Simulation summary

According to rSCAN, Ta2IrAl3 intermetallic (P63/mmc, hexagonal) (remark: doubtful: it includes the strain energy of another functional's geometry) has a ΔE_f of -0.65 eV per atom.

According to DFT (r2SCAN), In2Ga2PAs3 (F-43m, cubic) has a ΔE_f of -0.39 eV per atom.

According to hybrid DFT (HSE06), NbSe (niobium monoselenide) (P4/nmm, tetragonal) (remark: doubtful: it includes the strain energy of another functional's geometry) has a ΔE_f of -0.66 eV per atom.

According to DFT-PBEsol, Al4NPSb2 (R3m) has a ΔE_f of -0.13 eV per atom.

According to r2SCAN+D3(BJ), Hf2Ti2SnS10 (C2/m) has a ΔE_f of -1.47 eV per atom.

According to rev-vdW-DF2, ZrSn2PtSe8 (P2/m) has a ΔE_f of -0.55 eV per atom.

At the vdW-DF2 level, CuAgSn (R-3m) (remark: doubtful: it includes the strain energy of another functional's geometry) shows a ΔE_f of 0.32 eV per atom.

According to DFT (r2SCAN), Pb3Hg2SSe4 (R3m, rhombohedral) has a ΔE_f of -0.42 eV per atom.

At the DFT (r2SCAN) level, SrCaTeO5 (Cm, monoclinic) shows a ΔE_f of -2.30 eV per atom.

According to DFT (r2SCAN), HfGe2 (Cmcm) has a ΔE_f of -0.48 eV per atom.

According to DFT-PBEsol, HgMg3STe3 (R3m) has a ΔE_f of -0.74 eV per atom.

According to hybrid DFT (HSE06), Mn2IrN (manganese iridium nitride) (P-6m2, hexagonal) (remark: doubtful: it includes the strain energy of another functional's geometry) has a ΔE_f of 0.76 eV per atom.

According to r2SCAN+rVV10, CoMn2NbO6 (cobalt manganese niobium oxide) (P1, triclinic) has a ΔE_f of -2.19 eV per atom.

According to PET-OMAD-S+D3(BJ) (machine-learned potential), Sc2Bi2Sb2Te9 (Cm, monoclinic) has a ΔE_f of -0.50 eV per atom.

At the DFT-PBEsol level, TaFeP (tantalum iron phosphide) (Pnma, orthorhombic) shows a ΔE_f of -0.97 eV per atom.

At the SCAN+rVV10 level, HfTaNbWSi2 (Amm2, orthorhombic) (remark: doubtful: it includes the strain energy of another functional's geometry) shows a ΔE_f of -0.48 eV per atom.